First-principles data

Compound & Space group & Functional & Remark & Formation energy [eV per atom] \\
\hline
Hf3Ni3Ge2Si & P-62m, no. 189 & PET-OMat-S (machine-learned potential) & - & -0.7 \\
Rb2GeBr3Cl2I & Cm & PBEsol & - & -1.3 \\
Ag3SbO4 & C2/c, no. 15 & PBEsol & doubtful: two programs disagree under PBEsol & -0.6 \\
RbPbTe2 & I4/mcm, no. 140 & PBEsol & - & -0.5 \\